compound & symmetry & case & method & remark & magnetic moment [μB/atom] & measured \\
\hline
MnZnO$_2$ & No. 115 & - & DFT-PBEsol & - & 1.24 & - \\
B2 NiMn & Pm-3m & +4.5% uniaxial strain along [001], other dimensions held & DFT-PBEsol & - & 2.19 & - \\
YCoSi & No. 129 & - & WC & - & 0.00 & - \\
RhAu & No. 141 & same cell size and shape as RhPt & r2SCAN+D3(BJ) & - & 0.51 & - \\
NbFePtPd & I-4m2 & on the lattice of VFePtPd & mBEEF & - & 0.47 & - \\
infinite-layer LaNiO$_2$ & - & -3% (100) biaxial strain & WC & - & 0.00 & - \\
ZrTiVN$_3$ & No. 149 & - & DFT-HSE06 & - & 0.33 & - \\
NaAgFeBr$_4$ & No. 10 & - & WC & - & 0.57 & - \\
TaTi$_2$CN$_2$ & No. 8 & - & DFT-HSE06 & - & 0.39 & - \\
TaV$_2$MoSe$_6$ & No. 146 & under 5 GPa & DFT-r2SCAN & doubtful & 0.30 & - \\
FeCo2Ga & Fm-3m & +2.4% biaxial strain in the (001) plane, other dimensions held & DFT-r2SCAN & - & 1.33 & unstrained FeCo2Ga (Fm-3m): saturation moment per atom = 1.3 μB (low temperature compared to Tc, SQUID magnetometry) \\
NbCo$_5$ & No. 189 & - & DFT-HSE06 & doubtful: the cell isn't fully relaxed & 1.38 & - \\
Mn$_3$HgTe$_4$ & No. 1 & +1.5% uniaxial strain parallel to [010] & HSE12s & - & 0.00 & - \\
RuFeO$_3$ & No. 38 & - & PBEsol+SOC & not the ground state & 0.66 & - \\
Y$_2$CrN & No. 12 & - & DFT (LDA) & - & 0.85 & - \\
NaScMnCl6 & P312 & - & revPBE0 & - & 0.56 & - \\